DFT results

In2AlN3 in C2/m, no. 12 | GGA-PBE | enthalpy of formation: 0.01 eV atom⁻¹
LiNbSe3 in C2/c, no. 15 | GGA-PBEsol | enthalpy of formation: -0.75 eV atom⁻¹
La8N4Te3Se3 in Pm | GGA-PBEsol | enthalpy of formation: -1.75 eV atom⁻¹
KYCo2O6 in P4/mmm, no. 123 | vdW-DF (remark: doubtful: it includes the strain energy of another functional's geometry) | enthalpy of formation: -1.76 eV atom⁻¹
LaPb2TaO6 in R-3, R-3 order with 64% unlike pairs | MACE-MPA-0 (machine-learned potential) | enthalpy of formation: -2.45 eV atom⁻¹
ordered TlCl0.5Br0.5 in P4/mmm, no. 123 | SevenNet-0 (machine-learned potential) | enthalpy of formation: -1.03 eV atom⁻¹
TaWCu6 in P-6m2, no. 187 | optB88-vdW (remark: doubtful: it includes the strain energy of another functional's geometry) | enthalpy of formation: 0.31 eV atom⁻¹
SnGeO4 in F-43m | r2SCAN meta-GGA | enthalpy of formation: -1.50 eV atom⁻¹
GeBiSbTe4, 2D slab | GGA-PBE (remark: doubtful: it includes the strain energy of another functional's geometry) | enthalpy of formation: -0.12 eV atom⁻¹
AuAg4 in R-3m, no. 166 | GGA-PBE | enthalpy of formation: -0.02 eV atom⁻¹
SrCaPBr in P4/mmm, no. 123 | GGA-PBEsol | enthalpy of formation: -1.49 eV atom⁻¹
LiVSi2O6 pyroxene | PBE+U | enthalpy of formation: -2.98 eV atom⁻¹
MoAg in R-3m, no. 166 | DFT-LDA (remark: doubtful: it includes the strain energy of another functional's geometry) | enthalpy of formation: 0.47 eV atom⁻¹
KYTi2O6 in I-42m, no. 121 | MACE-MPA-0+D3(BJ) (machine-learned potential) | enthalpy of formation: -3.19 eV atom⁻¹
La2YLuO6 in Cm | SevenNet-l3i5 (machine-learned potential) | enthalpy of formation: -3.46 eV atom⁻¹
HfWSi in F-43m, no. 216 | GGA-PBE | enthalpy of formation: 0.59 eV atom⁻¹